Compound & Space group & System & Theory & Electronic density of states near the Fermi level (within about 0.4 eV) [states/eV per atom] \\
\hline
Zr3Ti2Ir3 & P63/mcm & neutral Ir vacancy, 32-atom cell & r²SCAN & 0.988 \\